compound	symmetry	case	theory	remark	result
minium (Pb3O4)	-	substitutional gold on the lead site (3-fold site), 1 out of 12	PBEsol	-	energy of substitution 3.40 eV
HfRuCo2B	P2/m	substitutional carbon on the boron site, 1 out of 6	r2SCAN	doubtful: the average over energy may be far from the value at the Fermi level itself, and can even change the other way	DOS within ~0.4 eV of EF 0.391 states/eV per atom; spin polarization P close to the Fermi level -37.72 %
Zr6InSb	Pm-3	-	PET-OMAD-S (machine-learned potential)	-	mean atomic volume 21.5 Å3/atom
BaAg2SiSe2Te2(110)	Fmm2	3.6 Å thin film	r2SCAN	-	surface formation energy 0.25 J/m^2
BaSrPdAg	F-43m	substitutional cadmium on the silver site, 1 out of 8	WC	doubtful: it includes the strain energy of another functional's geometry	energy of substitution 0.08 eV
ordered MoS1.4Se0.2Te0.4	-	substitutional iodine on the tellurium site (site 2 of 2) in a sheet, 16.7% I doping	WC	doubtful	EA 4.30 eV
HfPtGe	Pnma	neutral antisite hafnium on the platinum sublattice, 24 atoms per supercell, pure elements as reference	PBEsol	-	defect formation energy 1.82 eV
CaMgAuAl	C2/m	(001) surface, 15.1 Å film	MACE-MPA-0 (machine-learned potential)	-	surface formation energy 0.82 J/m^2
Hf6InN	R-3	substitutional arsenic on the nitrogen site, 1 out of 4	PBEsol	-	energy of substitution 3.82 eV
MnPt3O8	R-3m	free-standing 2D crystal, 1L	rVV10	not the ground state	formation energy per atom -0.82 eV per atom
ordered Mg0.25Zn0.75O(100)	I4/mmm	6.4 Å thin film	HSE06	-	EA 2.96 eV
Sn2HfSiO6	R3	free-standing 2D crystal, 2-layer	optB88-vdW	doubtful	EA 2.42 eV